Ta2C (P-3m1, no. 164), N interstitial (N_i), in equilibrium with NH3 and H2 at 1 bar each, compound phases excluded
functional: r²SCAN
remark: not checked against measurements; beyond the dilute limit, so only a formal value
log₁₀ solubility of N (N/host atomic ratio) at 100 °C: 7.4
log₁₀ solubility of N (N/host atomic ratio) at 400 °C: 4.4
log₁₀ solubility of N (N/host atomic ratio) at 800 °C: 3.2

Au (Fm-3m, no. 225), N interstitial (N_i), in equilibrium with NH3 and H2 at 1 bar each, compound phases excluded
functional: RPBE on rescaled r2SCAN geometries
remark: the same calculation in r2SCAN missed its lab check on heats of solution
log₁₀ solubility of N (N/host atomic ratio) at 100 °C: -60.0
log₁₀ solubility of N (N/host atomic ratio) at 400 °C: -32.6
log₁₀ solubility of N (N/host atomic ratio) at 800 °C: -19.6

Ti5Si3 (P63/mcm, no. 193), N interstitial (N_i), 1 bar N2 atmosphere, in the absence of compound formation
functional: RPBE on rescaled r2SCAN geometries
remark: not checked against measurements; beyond the dilute limit, so only a formal value
log₁₀ solubility of N (N/host atomic ratio) at 100 °C: 36.9
log₁₀ solubility of N (N/host atomic ratio) at 400 °C: 18.1
log₁₀ solubility of N (N/host atomic ratio) at 800 °C: 9.5

PtAl2 (Fm-3m, no. 225), N interstitial (N_i), in equilibrium with NH3 and H2 at 1 bar each, compound phases excluded
functional: r²SCAN
remark: not checked against measurements; the lowest interstitial has a host atom off its site, which may take a high barrier to reach; in the undisturbed crystal it would dissolve less, bind to vacancies much more strongly and perhaps move faster
log₁₀ solubility of N (N/host atomic ratio) at 100 °C: -11.3
log₁₀ solubility of N (N/host atomic ratio) at 400 °C: -5.4
log₁₀ solubility of N (N/host atomic ratio) at 800 °C: -2.3

TiB2 (P6/mmm, no. 191), N interstitial (N_i), 1 bar N2 atmosphere, in the absence of compound formation
functional: r2SCAN+rVV10 on rescaled r2SCAN geometries
remark: not checked against measurements
log₁₀ solubility of N (N/host atomic ratio) at 100 °C: -66.5
log₁₀ solubility of N (N/host atomic ratio) at 400 °C: -38.7
log₁₀ solubility of N (N/host atomic ratio) at 800 °C: -25.7